Calculated properties

* Ru2Rh [C2/c], (001) surface, d_slab = 6.4 Å: r2SCAN meta-GGA (remark: doubtful: it includes the strain energy of another functional's geometry) surface energy 2.63 J/m2
* ZnHgSTe [R3m], (11-20) surface, d_slab = 4.3 Å: PBE+D3 (remark: doubtful: it includes the strain energy of another functional's geometry) surface energy 0.41 J/m2
* In2Al2PAs3 [Cm], (010) surface, d_slab = 4.1 Å: DFT-LDA surface energy 0.64 J/m2
* cubic AlN [F-43m], (110) surface, d_slab = 7.7 Å: RPBE surface energy 2.28 J/m2
* CdHg2SeTe2 [P3m1], (11-20) surface, 9.2 Å film: r2SCAN+rVV10 (remark: doubtful: it includes the strain energy of another functional's geometry) surface energy 0.28 J/m2
* CdHgZnTe3 [P3m1], (11-20) surface, d_slab = 9.0 Å: DFT (PBEsol) surface energy 0.22 J/m2
* δ′-Ti2N [I41/amd], (110) surface, 4.4 Å film: DFT-LDA (remark: doubtful: it includes the strain energy of another functional's geometry) surface energy 3.32 J/m2
* insizwaite (PtBi2), (001) surface, d_slab = 13.4 Å: DFT (PBE) (remark: doubtful: it includes the strain energy of another functional's geometry) surface energy 0.60 J/m2
* RuRh [R-3m], (11-20) surface, d_slab = 6.7 Å: r2SCAN meta-GGA (remark: doubtful: it includes the strain energy of another functional's geometry) surface energy 2.81 J/m2
* YSc2InN4 [I-4m2], (100) surface, d_slab = 6.9 Å: PET-MAD-S 1.6+D3(BJ) (machine-learned potential) surface energy 1.44 J/m2
* ZrVP [Pnma], (100) surface, d_slab = 13.1 Å: DFT (PBEsol) surface energy 2.60 J/m2
* Hg2Zn3S4Se [Imm2], (010) surface, d_slab = 5.9 Å: DFT (PBEsol) surface energy 0.41 J/m2